Compound & Case & Method & Remark & Result \\
\hline
amorphous GaZnO_x (Ga/Zn = 1/1) & O atom (of those within 4 Å) whose 1s level changes most at interstitial H (charge -1) & r2SCAN & such values missed their lab check; a learned potential made the glass; some sites aren't minima in HSE06; some sites include a lasting rearrangement of the glass; most sites probably have a lower form & size of the quadrupole coupling C_Q of ¹⁷O (mean over 34 sites) 3.91 MHz; size of the quadrupole coupling C_Q of ¹⁷O (lowest of 34 sites) 1.77 MHz; size of the quadrupole coupling C_Q of ¹⁷O (highest of 34 sites) 5.65 MHz; scatter (1σ) of the size of the quadrupole coupling C_Q of ¹⁷O (over 34 sites) 1.07 MHz; size of the quadrupole coupling C_Q of ¹⁷O (mean over the 9 sites where it's bonded to 2 Ga and 1 Zn) 4.79 MHz; size of the quadrupole coupling C_Q of ¹⁷O (mean over the 6 sites where it's bonded to 2 Ga and 2 Zn) 3.05 MHz \\
amorphous InZnO_x (In/Zn = 2/1) & O atom (of those within 4 Å) whose 1s level changes most at an O vacancy holding one H (charge +1) & LAK on r2SCAN geometries & such values missed their lab check; a learned potential made the glass; some sites aren't minima in HSE06; some sites include a lasting rearrangement of the glass & size of the quadrupole coupling C_Q of ¹⁷O (mean over 24 sites) 2.70 MHz; size of the quadrupole coupling C_Q of ¹⁷O (lowest of 24 sites) 0.66 MHz; size of the quadrupole coupling C_Q of ¹⁷O (highest of 24 sites) 4.92 MHz; scatter (1σ) of the size of the quadrupole coupling C_Q of ¹⁷O (over 24 sites) 1.20 MHz; size of the quadrupole coupling C_Q of ¹⁷O (mean over the 6 sites where it's bonded to 3 In) 4.10 MHz; size of the quadrupole coupling C_Q of ¹⁷O (mean over the 6 sites where it's bonded to 3 In and 1 Zn) 2.08 MHz \\
amorphous Ga-Zn oxide (Ga:Zn = 1:5) & O atom (of those within 4 Å) whose 1s level changes most at an O vacancy holding one H (charge -1; with two electrons trapped on metals) & r2SCAN & such values missed their lab check; a learned potential made the glass; some sites may ionize in a larger cell; some sites aren't minima in HSE06; most sites are probably less stable than at charge +1 & size of the quadrupole coupling C_Q of ¹⁷O (mean over 25 sites) 3.10 MHz; size of the quadrupole coupling C_Q of ¹⁷O (lowest of 25 sites) 1.11 MHz; size of the quadrupole coupling C_Q of ¹⁷O (highest of 25 sites) 5.50 MHz; scatter (1σ) of the size of the quadrupole coupling C_Q of ¹⁷O (over 25 sites) 1.20 MHz; size of the quadrupole coupling C_Q of ¹⁷O (mean over the 3 sites where it's bonded to 1 Ga and 2 Zn) 4.29 MHz; size of the quadrupole coupling C_Q of ¹⁷O (mean over the 9 sites where it's bonded to 1 Ga and 3 Zn) 2.75 MHz \\
amorphous In-Ga-Zn-O (In:Ga:Zn = 1:4:1) & O atom (of those within 4 Å) whose 1s level changes most at interstitial H (charge -1) & HSE06 on r2SCAN geometries & such values missed their lab check; a learned potential made the glass; some sites include a lasting rearrangement of the glass; most sites probably have a lower form & size of the quadrupole coupling C_Q of ¹⁷O (mean over the 3 sites where it's bonded to 2 In and 1 Ga) 5.71 MHz; size of the quadrupole coupling C_Q of ¹⁷O (mean over the 4 sites where it's bonded to 1 In and 2 Ga) 4.44 MHz; size of the quadrupole coupling C_Q of ¹⁷O (mean over the 4 sites where it's bonded to 1 In, 2 Ga and 1 Zn) 2.85 MHz \\
amorphous In-Ga oxide (In:Ga = 1:5) & O atom (of those within 4 Å) whose 1s level changes most at an O vacancy holding one H (charge +1) & r2SCAN & such values missed their lab check; a learned potential made the glass; some sites aren't minima in HSE06; some sites include a lasting rearrangement of the glass & size of the quadrupole coupling C_Q of ¹⁷O (mean over 24 sites) 5.27 MHz; size of the quadrupole coupling C_Q of ¹⁷O (lowest of 24 sites) 1.78 MHz; size of the quadrupole coupling C_Q of ¹⁷O (highest of 24 sites) 6.83 MHz; scatter (1σ) of the size of the quadrupole coupling C_Q of ¹⁷O (over 24 sites) 1.28 MHz; size of the quadrupole coupling C_Q of ¹⁷O (mean over the 11 sites where it's bonded to 3 Ga) 5.48 MHz; size of the quadrupole coupling C_Q of ¹⁷O (mean over the 10 sites where it's bonded to 1 In and 2 Ga) 5.77 MHz \\
amorphous InGaO_x (In/Ga = 1/2) & O atom (of those within 4 Å) whose 1s level changes most at an O vacancy holding one H (charge +1) & r2SCAN & such values missed their lab check; a learned potential made the glass; some sites aren't minima in HSE06; some sites include a lasting rearrangement of the glass & size of the quadrupole coupling C_Q of ¹⁷O (mean over 24 sites) 4.85 MHz; size of the quadrupole coupling C_Q of ¹⁷O (lowest of 24 sites) 2.15 MHz; size of the quadrupole coupling C_Q of ¹⁷O (highest of 24 sites) 6.72 MHz; scatter (1σ) of the size of the quadrupole coupling C_Q of ¹⁷O (over 24 sites) 1.29 MHz; size of the quadrupole coupling C_Q of ¹⁷O (mean over the 6 sites where it's bonded to 3 Ga) 5.49 MHz; size of the quadrupole coupling C_Q of ¹⁷O (mean over the 3 sites where it's bonded to 2 In and 1 Ga) 5.55 MHz \\
amorphous In-Ga-Zn oxide (In:Ga:Zn = 1:2:1) & O atom (of those within 4 Å) whose 1s level changes most at an O vacancy (charge +2) & HSE06 on r2SCAN geometries & such values missed their lab check; a learned potential made the glass; some sites aren't minima in HSE06; some sites include a lasting rearrangement of the glass & size of the quadrupole coupling C_Q of ¹⁷O (mean over 34 sites) 4.37 MHz; size of the quadrupole coupling C_Q of ¹⁷O (lowest of 34 sites) 1.31 MHz; size of the quadrupole coupling C_Q of ¹⁷O (highest of 34 sites) 6.80 MHz; scatter (1σ) of the size of the quadrupole coupling C_Q of ¹⁷O (over 34 sites) 1.54 MHz; size of the quadrupole coupling C_Q of ¹⁷O (mean over the 6 sites where it's bonded to 2 Ga and 1 Zn) 5.50 MHz; size of the quadrupole coupling C_Q of ¹⁷O (mean over the 3 sites where it's bonded to 2 Ga and 2 Zn) 3.92 MHz \\
non-crystalline InGaZnO4 formed by cooling at 3 kelvin per picosecond & O atom (of those within 4 Å) whose 1s level changes most at an O vacancy holding two H (charge 0) & LAK on r2SCAN geometries & such values missed their lab check; a learned potential made the glass; some sites include a lasting rearrangement of the glass & size of the quadrupole coupling C_Q of ¹⁷O (mean over 8 sites) 4.20 MHz; size of the quadrupole coupling C_Q of ¹⁷O (lowest of 8 sites) 2.03 MHz; size of the quadrupole coupling C_Q of ¹⁷O (highest of 8 sites) 5.73 MHz; scatter (1σ) of the size of the quadrupole coupling C_Q of ¹⁷O (over 8 sites) 1.44 MHz \\